Simulation summary

the gas-phase abstraction RuF5 + SiCl3 → RuF4 + SiCl3F | r2SCAN-D4//ωB97X-D3(BJ) (remark: the same calculation in ωB97M-V missed its lab check on transition metals' reaction enthalpies) | ΔHr(T = 298 K) -336.9 kJ/mol
4H-SiC, Ag substitutional on Si (Ag_Si), hexagonal Si site, spin moment 2 μB in charge state +1 and 3 μB in charge state 0 | DD-r2SCAN (remark: such values missed their lab check) | energy released on relaxing charge state +1 from the equilibrium geometry of charge state 0 to its own 0.20 eV | dimensionless Huang–Rhys coupling constant S for the defect relaxing in charge state +1 from its charge 0 geometry 2.9 | effective phonon energy at charge +1, +1/0 configuration coordinate 52 meV | energy released on relaxing charge state 0 from the equilibrium geometry of charge state +1 to its own 0.21 eV | dimensionless Huang–Rhys coupling constant S for the defect relaxing in charge state 0 from its charge +1 geometry 3.0 | effective phonon energy at charge 0, +1/0 configuration coordinate 55 meV
gas-phase reaction [Mo(NH2)5]2 → 2 Mo(NH2)5 | ωB97M-V//PBE0-D3(BJ) (remark: not checked against measurements; spin-contaminated; a ground state's spin is unsure) | 298 K dissociation enthalpy 47.2 kJ/mol | reaction Gibbs free energy at 298 K and 1 bar -16 kJ/mol | reaction Gibbs free energy at 500 K and 1 bar -63 kJ/mol | reaction Gibbs free energy at 700 K and 1 bar -110 kJ/mol
individual Al atom on the (111) surface of Ir, unreacted on the surface | GGA-PBEsol (remark: the same calculation in r2SCAN+rVV10 missed its lab check) | E_bind vs. free atom (> 0 if bound) 4.71 eV
NF₃ adsorbed on the hydrogen-terminated Si₀.₅Ge₀.₅(100) surface with a (2×1) dimer reconstruction and a single H on each dimer atom, coverage 0.82 per nm², reacted: split into NF2 (on Ge) and F (on Si), 1 F-N bond opened | rev-vdW-DF2//r2SCAN+rVV10 (remark: not checked against measurements; one random arrangement of the alloy; other products may be lower) | adsorption energy of the reacted state relative to the gas-phase molecule (negative if exothermic) -2.78 eV
amorphous InGaZnO4 with 6.9 OH per nm², reaction Ru(tmm)(CO)3 → Ru(tmm)(CO)2* + CO (Ru(tmm)(CO)3 = tricarbonyl(trimethylenemethane)ruthenium) at a full inhibitor layer of butanethiol (bound by BuSH + OH* → C4H9S* + H2O; 5.2 per nm²), less one molecule per cell,, 1.16 nm² cell | optB88-vdW//r2SCAN+rVV10 (remark: not checked against measurements; one patch of a glass that a learned potential made; the slab has a lower form) | reaction energy from the separated reactants to the adsorbed products 2.09 eV | reaction energy from the separated reactants to the separated products 2.12 eV
oxygen vacancy (V_O) in amorphous indium gallium zinc oxide with In:Ga:Zn = 1:1:2, model 2 (162 atoms/cell) | DD-PBE0 (remark: a learned potential made the glass; not checked against measurements) | (+2/0) charge transition level below the conduction band minimum, between the most stable site of each charge state 0.23 eV
H-passivated Si₀.₇₅Ge₀.₂₅(001)-2×1, except at the reaction site, pseudomorphic to Si with −1.0% in-plane strain, reaction SiHCl3(g) → SiHCl2* + Cl* (dissociative adsorption) at the two atoms of one dimer (bare Ge and bare Ge), slab model with a 2.36 nm² lateral cell | transition-state theory on rev-vdW-DF2//r2SCAN+rVV10 (remark: r2SCAN+rVV10 missed its lab check on barriers; one random arrangement of the alloy) | log10 of the rate coefficient in s⁻¹ for crossing the barrier out of the adsorbed state at 800 °C 9.6 | log10 of the rate coefficient in s⁻¹ for crossing the barrier out of the adsorbed state at 1000 °C 9.9
gas-phase ion-pair formation e⁻ + HfH(vinyl)3 → HfH(vinyl)2⁺ + C2H3⁻ + e⁻ | CCSD(T)//ωB97X-D3(BJ) (remark: not checked against measurements) | thermochemical threshold Eth(0 K) 9.30 eV
Al(CH3CH(CH2)CH3)2(hfac) adsorbed on Al-terminated θ-CuAl2(001), hfac: hexafluoroacetylacetonate | detailed balance with unit sticking on r2SCAN+rVV10//rev-vdW-DF2 (remark: the same calculation in rev-vdW-DF2 missed its lab check on binding energies) | log10(kd/s⁻¹) for desorption at 200 °C -8.7 | log10(kd/s⁻¹) for desorption at 300 °C -3.6 | log10(kd/s⁻¹) for desorption at 400 °C -0.1
the reaction CH3C(C)CH2* → CH3CC* + CH2* on Al-terminated Al3Ta(110) | harmonic transition-state theory on r2SCAN+rVV10//rev-vdW-DF2 (remark: the same calculation in rev-vdW-DF2 missed its lab check on barriers) | log₁₀ of the forward rate constant kf (s⁻¹) at 200 °C 1.6 | log₁₀ of the forward rate constant kf (s⁻¹) at 300 °C 3.7 | log₁₀ of the forward rate constant kf (s⁻¹) at 400 °C 5.2 | log10 of the reverse rate constant in s⁻¹ at 300 °C, per site at unit coverages 6.5
reaction Al(N(CH3)2)2(iPr-amd)* → Al(N(CH3)2)(iPr-amd)* + N(CH3)2* on Al/Co-terminated CoAl(110), iPr-amd: N,N'-diisopropylacetamidinate | rev-vdW-DF2 (remark: this method missed its lab check) | transition-state energy relative to the adsorbed reactant 0.54 eV | transition-state energy relative to the gas-phase reactant -1.44 eV